Within r²SCAN+rVV10, Ba4InI3 (120) (No. 13) is found to have a surface energy of 0.40 J/m2.